DFT results

r2SCAN run on intermetallic Sr₂Mg₅Al₅ [Pmmm] finished: energy of formation = -0.1 eV/atom
r2SCAN+U run on KCu₂UBr₈ (potassium copper uranium bromide) [P-1] finished: energy of formation = -1.1 eV/atom
r2SCAN run on Ta₄AuAlC₂ (tantalum gold aluminum carbide) [P-6m2] finished: energy of formation = -0.5 eV/atom
r2SCAN run on Pd9Au2Zn [P4/mmm] finished: energy of formation = -0.2 eV/atom
r2SCAN run on intermetallic NiZn₂In [Cmcm] finished: energy of formation = -0.1 eV/atom
r2SCAN run on intermetallic ZrCoNi [Imma] finished: energy of formation = -0.3 eV/atom
r2SCAN run on intermetallic Ti₂TaPd₃ [Cmmm] finished: energy of formation = -0.4 eV/atom
r2SCAN run on ScAlO3 [R-3] finished: energy of formation = -3.5 eV/atom
r2SCAN+rVV10 run on KCuInCl6 [C2] finished: energy of formation = -1.4 eV/atom
r2SCAN run on intermetallic CaYPtZn [Amm2] finished: energy of formation = -0.8 eV/atom
r2SCAN run on LaInAl [Pnma] finished: energy of formation = -0.6 eV/atom
r2SCAN+U run on KCoRhF₆ (potassium cobalt rhodium fluoride) [P312] finished: energy of formation = -2.3 eV/atom
r2SCAN+rVV10 run on Ba₃UZrS₆ (barium uranium zirconium sulfide) [R-3c] finished: energy of formation = -2.3 eV/atom
r2SCAN run on CuRuTaO₆ (copper ruthenium tantalum oxide) [P4₂nm] finished: energy of formation = -1.7 eV/atom
r2SCAN run on YCu₂GeSi [I4mm] finished: energy of formation = -0.6 eV/atom
r2SCAN run on intermetallic Hf₂MnPt [P4/mmm] finished: energy of formation = -0.5 eV/atom
r2SCAN run on PbTcF₆ (lead technetium fluoride) [C2/m] finished: energy of formation = -2.5 eV/atom
r2SCAN run on LiYPdGe [F-43m] finished: energy of formation = -0.8 eV/atom
r2SCAN run on Sr₂Au₄SnSi₃ (strontium gold tin silicide) [P-4m2] finished: energy of formation = -0.5 eV/atom
r2SCAN run on Ti6Ir5Cu [Immm] finished: energy of formation = -0.8 eV/atom
r2SCAN run on K2YScS4 [P2/m] finished: energy of formation = -2.1 eV/atom
r2SCAN+rVV10 run on Ga₂GePo [I-42d] finished: energy of formation = -0.1 eV/atom
r2SCAN run on Zr3Pt2AuAl3 [P-62m] finished: energy of formation = -1.0 eV/atom
r2SCAN+U+rVV10 run on LiSrMnBr₆ (lithium strontium manganese bromide) [P312] finished: energy of formation = -1.5 eV/atom
r2SCAN+rVV10 run on BaSeS3 [P21/m] finished: energy of formation = -1.0 eV/atom
r2SCAN+rVV10 run on ErIBr₂ [C2/m] finished: energy of formation = -1.9 eV/atom
r2SCAN run on ordered Hf₀.₅Zr₀.₅Pt₃ [P6₃/mmc] finished: energy of formation = -1.1 eV/atom
r2SCAN run on NiSiAsP₂ [Cm] finished: energy of formation = -0.2 eV/atom
r2SCAN+rVV10 run on AcUHfS₆ (actinium uranium hafnium sulfide) [P-31c] finished: energy of formation = -1.9 eV/atom
r2SCAN run on intermetallic V₆PtGa [Amm2] finished: energy of formation = -0.3 eV/atom
r2SCAN run on intermetallic Nb₈Pd [I4/mmm] finished: energy of formation = -0.1 eV/atom
r2SCAN run on Ca2Ag4In3 [P-3m1] finished: energy of formation = -0.3 eV/atom